First-principles data

compound  system  method  remark  La dopant formation energy with hexagonal La2O3 as source and monoclinic HfO2 as sink [eV per La]
a free-standing (-111) film of 6 cation layers cut from monoclinic (P21/c) HfO2  with 2 H2O taken up on each face, doped with 2 La for Hf and 1 O vacancy per 44 Å² cell, dopants in the second cation layer  LDA on r2SCAN+rVV10 geometries  not checked against measurements  0.648